According to r2SCAN+U, orthorhombic nickel(III) phosphate (Pna2$_{1}$) has a m$_{e}$* of 30.00 m0.